Within PBEsol+DMFT, Mg8Ir2MnCu in P422 (remark: not the ground state) is found to have a largest paramagnetic-state d-shell local moment at long times of 3.487 Bohr magnetons and an instantaneous d-shell moment (maximum over sites) of 3.590 Bohr magnetons.
TaMoRuPt in Ama2 was studied in r2SCAN+SOC, where its E_form equals -0.20 eV/atom.
Within HSE, NbWTe4 in P2/m is found to have a N(E) within ~0.2 eV of E_F of 0.391 states/eV per atom.
Within rev-vdW-DF2, orthorhombic Zr3Zn in Pmm2, #25 (remark: doubtful: the average over energy may be far from the value at the Fermi level itself, and can even change the other way) is found to have a N(E) within ~0.2 eV of E_F of 1.067 states/eV per atom.
Within GGA-PBEsol, CaTiF6 in Fm-3m is found to have a lowest zone-centre optic mode frequency (negative when imaginary) of 14.20 cm-1, a one-third of the trace of the high-frequency dielectric tensor of 2.153, a long-wavelength refractive index n_∞ averaged over polarisation directions of 1.467 and a birefringence n_∥ − n_⊥ relative to the optic axis of 0.000.
Within LAK, orthorhombic Ti2HfC in Cmmm, #65 is found to have a N(E) within ~0.2 eV of E_F of 0.665 states/eV per atom and an average v_F of 3.232 10⁵ m/s.
Within PET-OMat-S (machine-learned potential), cubic titanium disulfide (strained +2.25% in shear between [110] and [001]) is found to have a lowest zone-centre optic mode frequency (negative when imaginary) of -79.00 cm-1.
cubic NbO (niobium monoxide) in Pm-3m, #221 (+1% axial strain along [111] at fixed cross-section) was studied in r²SCAN, where its average nearest-neighbor distance ⟨d_NN⟩ equals 2.116 Å, its shortest Nb–X distance (X in the first shell) equals 2.116 Å and its maximum distance from Nb to its first-shell neighbors equals 2.116 Å.
rhombohedral HgCu2O3 in R-3m, #166 was studied in SevenNet-0 (machine-learned potential), where its volume equals 11.9 Å3/atom.
tetragonal ZnSc2GeN4 in I-4, #82 was studied in r2SCAN+D3(BJ)-ATM, where its calculated minimum direct band gap equals 3.355 eV.
trigonal ordered InP0.75As0.25 in P3m1, #156 was studied in PBEsol+D3(BJ), where its E_form equals -0.13 eV/atom.
Within r²SCAN, MgBeSn2P2As2 in P1 (+2% biaxial strain in the (001) plane) (remark: without LO-TO splitting) is found to have a highest Γ-point phonon frequency of 496 cm-1.
Within vdW-DF2, BaRaCaSeO6 in F-43m (remark: doubtful) is found to have a hole conductivity effective mass (directional harmonic mean) of 1.915 m_e.
monoclinic Pt10TaHf in C2/m, #12 was studied in r²SCAN, where its density equals 20.35 g/cc, its average nearest-neighbor distance ⟨d_NN⟩ equals 2.750 Å, its a-axis length equals 7.896 Å, its b lattice parameter equals 8.041 Å, its lattice parameter c equals 6.258 Å and its conventional unit cell angle β equals 108.4 degrees.
Within HSEsol, NbNiAl2 in Pmmn is found to have a calculated VBM–CBM gap of 0.00 eV.
wurtzite SiGe in P63mc (at 1 GPa) was studied in HSE, where its volume equals 21.1 Å3/atom.
Within DFT-LDA, triclinic PbSnCd2PAs3 in P1, #1 is found to have an E_form of -0.02 eV/atom.
In3Al2SbTe6 in C2/m was studied in r²SCAN, where its volume equals 29.9 Å3/atom.
Within PBEsol+DMFT, rhombohedral NbHf2CN in R3m, #160 is found to have a largest paramagnetic-state d-shell local moment at long times of 0.095 Bohr magnetons, an instantaneous d-shell moment (maximum over sites) of 1.693 Bohr magnetons and a quasiparticle mass renormalization of 1.057.
orthorhombic InTiHf3 in Imm2, #44 (uniaxial strain ε = +2% along [100]) was studied in MACE-MPA-0 (machine-learned potential), where its volume equals 21.3 Å3/atom.
tetragonal ZnCu2Sc3 in P4/mmm, #123 (uniaxial strain ε = -1% along [110]) was studied in rMS-RPBEl, where its volume equals 17.8 Å3/atom.
rhombohedral ordered In0.2Al0.8P0.2As0.8 in R3m, #160 was studied in GGA-PBEsol, where its hole conductivity effective mass (directional harmonic mean) equals 0.240 m_e, its G_VRH equals 37.21 GPa, its Young's modulus (Voigt–Reuss–Hill average) equals 95.00 GPa, its elastic stiffness coefficient c11 equals 127.4 GPa and its elastic stiffness coefficient c12 equals 45.82 GPa.
triclinic InLi2RbBr5Cl in P1, #1 (external pressure of 2 GPa) was studied in DD-r2SCANH, where its calculated VBM–CBM gap equals 5.93 eV.
cubic TaTi3O in Pm-3m, #221 was studied in N12, where its bulk elastic modulus equals 178 GPa.
Within PET-OMat-S (machine-learned potential), Ni2CuZn in C2/m (on the lattice of Ir2CuZn) (remark: without LO-TO splitting) is found to have a highest Γ-point phonon frequency of 186 cm-1.
Within rSCAN, rhombohedral CsOsF6 (cesium hexafluoroosmate(V)) in R-3m, #166 is found to have a total magnetic moment per atom of 0.38 μ_B/atom.
Within r²SCAN, tetragonal In4Sc3Y in I4/mmm, #139 is found to have a density of 6.074 g/cc, an average nearest-neighbor distance ⟨d_NN⟩ of 3.170 Å, an a-axis length of 6.590 Å, a lattice parameter c of 8.599 Å and a ⟨d⟩ from the Y site to its 12 NNs of 3.212 Å.
Within PET-OMat-S (machine-learned potential), orthorhombic Sn2Ni3Cu3 in Fmmm, #69 (-1.5% (100) biaxial strain) is found to have a volume of 13.5 Å3/atom.
triclinic Ga2ZnSe2Te2 in P1, #1 was studied in PET-MAD-S 1.6+D3(BJ) (machine-learned potential), where its E_form equals -0.61 eV/atom.
Within r2SCAN-L, monoclinic ordered CsLiCdTe1.5Se0.5 in C2, #5 is found to have a calculated VBM–CBM gap of 1.92 eV.
stannite SnHgCu2Se4 was studied in N12, where its lowest zone-centre optic mode frequency (negative when imaginary) equals 39.67 cm-1.
tetragonal SnZrHf in I4mm, #107 was studied in GGA-PBEsol, where its elastic stiffness coefficient c13 equals 81.33 GPa, its elastic stiffness coefficient c33 equals 179.5 GPa, its elastic stiffness coefficient c44 equals 86.10 GPa, its direction-averaged Drude plasma frequency equals 2.624 eV, its Drude plasma frequency for light polarized in the basal plane equals 2.243 eV and its Drude ħω_p (c-axis component) equals 3.256 eV.